DFT results

We ran HSE06 on CdZn4Te5 (Cm, monoclinic) and found that its computed bandgap is 1.95 eV.
We ran HSE06 on a neutral Ag-on-Sc antisite (next to 4 Ag, 3 Al, 1 In and 6 Sc) in Sc4Ag2InAl (R-3m) (32-atom cell, from the pure elements) (remark: doubtful: it includes the strain energy of another functional's geometry) and found that its energy of formation is 1.01 eV.
When Br_Cl⁰ in Cs4HClBr2 (P2/m, monoclinic) (32-atom supercell, elemental reference states) is calculated with r2SCAN+D3(BJ)-ATM, the energy of formation is 0.33 eV.
When MnPdNi (P-6m2) is calculated with PBEsol, the V/N is 12.9 Å3/atom.
We ran HSE06 on the (010) surface of CuTiGe (Pnma) (3.8 Å film) and found that its work function Φ is 4.16 eV.
When a neutral Ag-on-Zn antisite in LaAg8Zn4 (C2/m) (26-atom cell) is calculated with HSE06, the DOS within ~0.4 eV of E_F is 0.343 states/eV per atom.
We ran HSE12 on tetragonal YNbO4(001) (I4_1/a, tetragonal) (thickness t = 8.2 Å) and found that its E_vac − E_CBM is 2.82 eV.
When the (001) surface of Pd8Zn2As (Immm) (6.6 Å film) is calculated with HSE06 (remark: doubtful: it includes the strain energy of another functional's geometry), the E_surf is 1.32 J/m2.